monoclinic ordered Hf$_{0.5}$Zr$_{0.5}$S$_{2}$ (space group C2/m, no. 12), nanosheet, number of layers: 4 / PBE+D3(BJ) / calculated E$_{g}$ 0.95 eV
TiGeSi2N4O2 (space group P1) / HSE06 / calculated E$_{g}$ 4.10 eV
monoclinic Al$_{2}$InGaTe$_{2}$Se$_{2}$ (space group C2, no. 5) / r²SCAN / calculated E$_{g}$ 0.00 eV
cubic diamond (carbon), (110) surface, slab thickness 11.4 Å, H-passivated / HSE06 / calculated E$_{g}$ 2.75 eV [observed: bulk C (diamond, Fd-3m): band gap 5.33 eV]
L10 NiPd (space group P4/mmm), (110) surface, 11.5 Å film / PBE / calculated E$_{g}$ 0.00 eV
CaZrNP (space group R3m), (11-20) surface, 7.1 Å film / BLYP / calculated E$_{g}$ 0.83 eV
Mg3ZnSe3Te (space group P1) / HSE06@PBE / calculated E$_{g}$ 2.71 eV
tetragonal SnSi$_{2}$CGe$_{2}$(100) slab (space group I-4m2, no. 119), 3.7 Å thick film / PBE / calculated E$_{g}$ 0.00 eV
rhombohedral Mg$_{2}$SnGeO$_{6}$ (space group R3, no. 146) / PBE / calculated E$_{g}$ 2.36 eV
monoclinic Na$_{2}$LiRh$_{3}$O$_{6}$ (space group C2/m, no. 12) / HSE06 / calculated E$_{g}$ 3.17 eV
rhombohedral BiSbSeTe$_{2}$ (space group R3m, no. 160), nanosheet, number of layers: 3 / PBE0@PBE / calculated E$_{g}$ 0.92 eV
scheelite-type NaO$_{4}$I / PBE0@PBE / calculated E$_{g}$ 4.87 eV